formula & space group & method & compression modulus [GPa] \\
\hline
ScInGaAlSe6 & R3 & r2SCAN & 46 \\